Computed values

formula	space group	functional	result
ErY3Ti4Si2O18	P21	r²SCAN for the defects, against the other code's G0W0 band edges	p-type pinning energy E_pin(p) − E_VBM(G₀W₀) 1.83 eV
Sr2LuBiO6	P21/c	r²SCAN for the defects, against the other code's G0W0 band edges	p-type pinning energy E_pin(p) − E_VBM(G₀W₀) 1.52 eV; n-type pinning energy below the G0W0 conduction band minimum 0.69 eV
Ti3Ca2O8	C2/m	r²SCAN for the defects, against the other code's G0W0 band edges	p-type pinning energy E_pin(p) − E_VBM(G₀W₀) 2.03 eV; n-type pinning energy below the G0W0 conduction band minimum -0.14 eV
CaBaO2	Pnma	r²SCAN for the defects, against the other code's G0W0 band edges	p-type pinning energy E_pin(p) − E_VBM(G₀W₀) 0.68 eV; n-type pinning energy below the G0W0 conduction band minimum 0.03 eV
Ni3Ca2O8	C2/m	r²SCAN for the defects, against the other code's G0W0 band edges	p-type pinning energy E_pin(p) − E_VBM(G₀W₀) 0.46 eV; n-type pinning energy below the G0W0 conduction band minimum -0.44 eV